First-principles data

formula; case; theory; remark; result
low quartz (silica); substitutional Ga on the Si site (Ga_Si), charge 0, spin 1/2, about C1 symmetry, nucleus: O with 1 Si at 1.69 Å and 1 Ga at 2.00 Å, with the most spin; hybrid DFT (HSE06); HSE06, which gave the structure, may spread the hole too far; "isotropic hyperfine parameter a for ¹⁷O -49.5 MHz; A_dip(¹⁷O) (A∥ = A_iso + 2A_dip) -128 MHz; ¹⁷O quadrupolar coupling constant CQ -13.7 MHz; η_EFG 0.58; atomic spin population (Voronoi partitioning) 0.856 electrons; s contribution to the site's PAW-sphere spin magnetisation 0.012 electrons"
ferroelectric orthorhombic hafnium oxide; interstitial O (Oᵢ), charge -1, spin 1/2, about C1 symmetry, nucleus: O with 1 O at 2.00 Å and 4 Hf at 2.07 to 2.88 Å, part of the defect and with the most spin; PBEsol on HSE06 geometries; "this charge is never the stable one; the electron may be partly the host's own"; "isotropic hyperfine parameter a for ¹⁷O -41.0 MHz; A_dip(¹⁷O) (A∥ = A_iso + 2A_dip) -76.2 MHz; ¹⁷O quadrupolar coupling constant CQ -6.69 MHz; atomic spin population (Voronoi partitioning) 0.475 electrons"